Computed values

HSE06 ΔSCF on r2SCAN geometries run on amorphous-phase InGaZnO₄, O atom (of a hydroxyl; neighbours Zn at 2.04 Å (which has 4 O), In at 2.10 Å (4 O); H at 0.992 Å; 0.99 Å from the defect) at interstitial H (charge -1; as a hydroxyl; nearest metals Zn at 2.6 Å, Ga at 2.7 Å, In at 2.7 Å, Zn at 2.8 Å and Ga at 2.8 Å) (remark: a learned potential made the glass; metals trap two of the electrons, and in HSE06 such forms are almost never as stable as charge +1; without the cell's charged background, about 0.2 eV higher per unit of positive charge) finished: core-level O 1s binding-energy shift (relative to its element's mean in the defect-free film) = 0.80 eV